Within r²SCAN, an O atom (bonded to 1 In, 2 Ga and 1 Zn; 3.03 Å from the defect) at interstitial H (charge -1; as a hydroxyl; nearest metals Ga at 2.4 Å, Ga at 2.5 Å, Zn at 2.5 Å, In at 2.7 Å and In at 2.7 Å) in amorphous In-Ga-Zn oxide (In:Ga:Zn = 3:2:1) (remark: not checked against measurements; a learned potential made the glass; it may ionize in a larger cell; metals trap two of the electrons, and in HSE06 such forms are almost never as stable as charge +1; without the cell's charged background, about 0.2 eV higher per unit of positive charge; with the core hole its sign may differ) is found to have an initial-state O 1s core-level shift (CLS) from the mean O binding energy in the defect-free film of 0.69 eV and an O 1s BE shift (initial state only, same atom, defective minus pristine) of 0.06 eV.

An O atom (bonded to 3 Ga; 2.16 Å from the defect) at an O vacancy (charge +2; the missing O was bonded to 1 In and 2 Ga; nearest metals Ga at 1.7 Å, Ga at 2.0 Å, In at 2.5 Å, Ga at 3.0 Å and Ga at 3.0 Å) in amorphous oxide of In and Ga in the atomic ratio 1:2 was studied in r²SCAN (remark: not checked against measurements; a learned potential made the glass; without the cell's charged background, about 0.2 eV higher per unit of positive charge; with the core hole its sign may differ), where its initial-state O 1s core-level shift (CLS) from the mean O binding energy in the defect-free film equals -0.10 eV and its O 1s BE shift (initial state only, same atom, defective minus pristine) equals 0.50 eV.

Within r²SCAN, an O atom (bonded to 3 In and 1 Ga; to 3 In and 1 Zn without the defect; 3.61 Å from the defect) at an O vacancy holding one H (charge -1; as H on metal; the missing O was bonded to 1 In, 1 Ga and 2 Zn; nearest metals In at 1.7 Å, Zn at 2.1 Å, Zn at 2.2 Å, Ga at 2.6 Å and Ga at 3.5 Å) in amorphous In-Ga-Zn oxide (In:Ga:Zn = 1:1:2) (remark: not checked against measurements; a learned potential made the glass; metals trap two of the electrons, and in HSE06 such forms are almost never as stable as charge +1; without the cell's charged background, about 0.2 eV higher per unit of positive charge; with the core hole its sign may differ) is found to have an initial-state O 1s core-level shift (CLS) from the mean O binding energy in the defect-free film of -0.05 eV and an O 1s BE shift (initial state only, same atom, defective minus pristine) of -0.29 eV.

Within r²SCAN, an O vacancy holding one H (charge +1) in Ga2O3 in the amorphous phase (remark: not checked against measurements; a learned potential made the glass; without the cell's charged background, about 0.2 eV higher per unit of positive charge; with the core hole its sign may differ; some sites include a lasting rearrangement of the glass) is found to have an initial-state O 1s ⟨EB(with defect) − EB(without defect)⟩ over the same O atoms within 4 Å of the defect (average of 24 sites) of 0.15 eV, an initial-state chemical shift of the O 1s binding energy (average for neighbouring O atoms up to 4 Å from the defect, relative to their own defect-free values, lower end of the range over 24 sites) of -0.06 eV and an initial-state O 1s ⟨EB(with defect) − EB(without defect)⟩ over the same O atoms within 4 Å of the defect (maximum of 24 sites) of 0.30 eV.